Calculated properties

Crystal & System & Theory & Remark & Result \\
\hline
a-InGaZnO4 cooled at a rate of 270 × 10¹² K/s & O atom (bonded to 2 In and 1 Ga; to 3 In and 1 Ga without the defect; 2.99 Å from the defect) at an O vacancy holding one H (charge -1; as H on metal; the missing O was bonded to 2 In and 1 Ga; nearest metals In at 1.8 Å, Ga at 2.1 Å, In at 2.4 Å, In at 3.5 Å and Ga at 3.5 Å) & LAK on r²SCAN geometries & such values missed their lab check; a learned potential made the glass; it may ionize in a larger cell; metals trap two of the electrons, and in HSE06 such forms are almost never as stable as charge +1 & ¹⁷O quadrupole coupling C_Q (eQV_zz/h) 3.64 MHz \\
a-SiOCN (11 at.% H, Si40O40N18C10H14 supercell) & one Ar atom, site of lowest insertion energy in one supercell, nearest atom of the unperturbed glass 2.78 Å from its center, tightest contact Ar–H 2.78 Å & rev-vdW-DF2 on r²SCAN+rVV10 geometries & not checked against measurements; the glass is a bond-switching model & solution energy E_sol (gas-phase reference, negative = bound) -0.27 eV \\